Simulation summary

Crystal; Theory; Remark; E_m(Pd_Cu–V_Cu) along [1-10] [eV]; E_m(Pd_Cu–V_Cu) along [11-2] [eV]
Pd diffusion along the symmetrical [1-10] tilt boundary (Σ = 3, (111) boundary plane) in face-centred cubic Cu; r2SCAN; this method missed its lab check; 0.88; 0.88